Q: What does ωB97M-V/SMD//B3LYP-D4 with no outer waters and a literature proton hydration energy give for the aqueous equilibrium [Cu(C3H4N2)(H2O)4]²⁺ ⇌ [Cu(C3H4N2)(OH)(H2O)3]⁺ + H⁺ (ligand, in any protonation state: imidazole) (remark: this method missed its lab check; the method's mean absolute error on like measurements is 4.1 log units)?
A: The acid ionization constant (pK_a) at 25 °C is 4.2 and the standard reaction free energy ΔG° at 25 °C is 24.1 kJ/mol.

Task: estimate the DLPNO-CCSD(T)/CBS//B3LYP-D4 plus ωB97M-V/SMD solvation with no outer waters and a literature proton hydration energy result for the acid dissociation [Ta(C6H4O2)(OH)3(H2O)] ⇌ [TaO(C6H4O2)(OH)2(H2O)]⁻ + H⁺ in water (ligand, in any protonation state: catecholate) (remark: the same calculation in ωB97M-V/SMD missed its lab check; the method's mean absolute error on like measurements is 4.4 log units).
Answer: acid ionization constant (pK_a) at 25 °C 2.7

Q: What does r2SCAN-D4/SMD//B3LYP-D4 with no outer waters and a literature proton hydration energy give for the aqueous equilibrium [MnCl3(H2O)2]⁻ ⇌ [MnCl3(OH)]²⁻ + H2O + H⁺ (remark: the same calculation in ωB97M-V/SMD missed its lab check; the method's mean absolute error on like measurements is 4.0 log units)?
A: The acid ionization constant (pK_a) at 25 °C is 11.7.

Task: estimate the ωB97M-V/SMD//B3LYP-D4 with 12 explicit outer waters plus a DLPNO-CCSD(T) correction found without them result for the aqueous-phase deprotonation reaction [Zn(NH2OH)(H2O)5]²⁺ → [Zn(NH2OH)(OH)(H2O)4]⁺ + H⁺ (ligand, in any protonation state: hydroxylamine) (remark: the same calculation in ωB97M-V/SMD missed its lab check; the method's mean absolute error on like measurements is 1.9 log units).
Answer: acid ionization constant (pK_a) at 25 °C 6.3

Task: estimate the LC-ωPBE-D3(BJ)/SMD//B3LYP-D4 with no outer waters and a literature proton hydration energy result for the aqueous-phase deprotonation reaction [Co(H2PO4)(H2O)5]²⁺ → [Co(HPO4)(H2O)5]⁺ + H⁺ (ligand, in any protonation state: phosphate) (remark: the same calculation in ωB97M-V/SMD missed its lab check; the method's mean absolute error on like measurements is 4.1 log units).
Answer: acid ionization constant (pK_a) at 25 °C -1.1

Task: estimate the r2SCAN-D4/SMD//B3LYP-D4 with no outer waters and a literature proton hydration energy result for the aqueous equilibrium [Ni(OH)(H2O)5]⁺ ⇌ [Ni(OH)2(H2O)4] + H⁺ (remark: the same calculation in ωB97M-V/SMD missed its lab check; the method's mean absolute error on like measurements is 4.0 log units).
Answer: acid ionization constant (pK_a) at 25 °C 14.3

Task: estimate the DLPNO-CCSD(T)/CBS//B3LYP-D4 plus ωB97M-V/SMD solvation with no outer waters and a literature proton hydration energy result for H⁺ release by C2H9N2⁺ in water to form its conjugate base C2H8N2 (ligand, in any protonation state: ethylenediamine) (remark: the same calculation in ωB97M-V/SMD missed its lab check; the method's mean absolute error on like measurements is 3.2 log units).
Answer: acid ionization constant (pK_a) at 25 °C 10.3

Task: estimate the ωB97M-V/SMD//B3LYP-D4 with no outer waters and a literature proton hydration energy result for the aqueous equilibrium [RuO2(H2O)4]²⁺ ⇌ [RuO2(OH)(H2O)2]⁺ + H2O + H⁺ (remark: this method missed its lab check; the method's mean absolute error on like measurements is 4.1 log units; a closed shell was kept, though an open one is lower).
Answer: acid ionization constant (pK_a) at 25 °C -13.0 and standard reaction free energy ΔG° at 25 °C -74.2 kJ/mol

Task: estimate the LC-ωPBE-D3(BJ)/SMD//B3LYP-D4 with no outer waters and a literature proton hydration energy result for the aqueous equilibrium [Co(H2O)6]³⁺ ⇌ [Co(OH)(H2O)5]²⁺ + H⁺ (remark: the same calculation in ωB97M-V/SMD missed its lab check; the method's mean absolute error on like measurements is 4.1 log units).
Answer: acid ionization constant (pK_a) at 25 °C -5.1

Task: estimate the ωB97M-V/SMD//B3LYP-D4 with no outer waters and a literature proton hydration energy result for the aqueous-phase deprotonation reaction [Mn(NH2OH)(H2O)5]²⁺ → [Mn(NH2OH)(OH)(H2O)4]⁺ + H⁺ (ligand, in any protonation state: hydroxylamine) (remark: this method missed its lab check; the method's mean absolute error on like measurements is 4.1 log units).
Answer: acid ionization constant (pK_a) at 25 °C 5.8 and standard reaction free energy ΔG° at 25 °C 33.3 kJ/mol

Q: What does r2SCAN-D4/SMD//B3LYP-D4 with 12 explicit outer waters give for [Cd(HO2)(H2O)5]⁺(aq) = [Cd(H2O2)(OH)2(H2O)3](aq) + H⁺(aq) (ligand, in any protonation state: peroxide) (remark: the same calculation in ωB97M-V/SMD missed its lab check; the method's mean absolute error on like measurements is 2.6 log units; a species often fell apart among outer waters)?
A: The acid ionization constant (pK_a) at 25 °C is 6.8.

Q: What does ωB97M-V/SMD//B3LYP-D4 with no outer waters and a literature proton hydration energy give for the aqueous equilibrium [Ti(OH)3(H2O)3]⁺ ⇌ [Ti(OH)4(H2O)2] + H⁺ (remark: this method missed its lab check; the method's mean absolute error on like measurements is 4.1 log units)?
A: The acid ionization constant (pK_a) at 25 °C is 2.5 and the standard reaction free energy ΔG° at 25 °C is 14.4 kJ/mol.